First-principles data

Within r2SCAN on HSE06 geometries, Cl on O's site next to Mg on Ga's site in beta-Ga2O3 [C2/m] (charge +1, spin 1/2, on the O site with 3 Ga at a mean 1.91 Å and the Ga site with 6 O at a mean 2.00 Å, about C1 symmetry) is found to have a net spin magnetization summed over all Cl sites of 0.00 electrons, a net spin magnetization summed over all Ga sites of -0.02 electrons, a net spin magnetization summed over all Mg sites of 0.00 electrons and a net spin magnetization summed over all O sites of 1.02 electrons.